| formula | space group | case | method | remark | result |
|---|---|---|---|---|---|
| Sb6SSe3Te5 | Cm | nanosheet, layer number N = 1 | r²SCAN+D4 | - | cleaving energy 0.25 J m⁻² |
| TaAlN2 | P3m1 | (11-20) slab, slab thickness = 9.3 Å | AM05 | doubtful: it includes the strain energy of another functional's geometry | surface energy σ 1.35 J m⁻² |
| MgTa2S4 | Imm2 | substitutional antimony impurity at the sulfur site (Sb_S) (4-fold site), 1/20 substitution | HSE | - | computed widest band gap in the vicinity of the Fermi level 0.318 eV; computed highest occupied to lowest unoccupied eigenvalue gap 0.000 eV |
| Ta4W3 | I4/mmm | neutral tungsten vacancy (V_W) (next to 4 Ta and 4 W), 35-atom supercell, W-rich conditions | BEEF-vdW | doubtful: it includes the strain energy of another functional's geometry | formation energy 3.70 eV |
| ScZr3Ru4 | R-3m | - | HSE | - | computed VBM–CBM gap 0.00 eV |
| ZrRhAu | I4mm | (100) surface, 8.5 Å film | HSE | - | electronic density of states near the Fermi level (within about 0.2 eV) 0.420 states/eV per atom |
| PbGeI4 | C2/m | nanosheet, layer number N = 1 | r²SCAN+rVV10 | - | computed VBM–CBM gap 2.57 eV |
| Y3Zn2Ga4 | C2/m | substitutional tantalum impurity at the yttrium site (Ta_Y) (site 2 of 2), 1/9 substitution | GGA-PBEsol | - | substitution energy 2.10 eV |
| Sr2Ca2SbBiO | I4mm | (100) slab, slab thickness = 9.5 Å | HSE | - | conduction band minimum below the vacuum level 2.42 eV |
| Mg2Cd2S3Te | R3m | neutral cadmium vacancy (V_Cd) (site 1 of 2), 32-atom supercell | r²SCAN | doubtful | total spin moment per cell 0.301 μB; largest local spin magnetic moment μ_spin 0.144 μB |
| Pt2NiCu9 | P-3m1 | - | SevenNet-0 (machine-learned potential) | - | ΔH_f -0.08 eV/atom |
| CuNi5Te8 | I-4m2 | neutral nitrogen interstitial (N_i), supercell size: 28 atoms, reference: pure elements | HSE | doubtful: it includes the strain energy of another functional's geometry | formation energy 3.04 eV |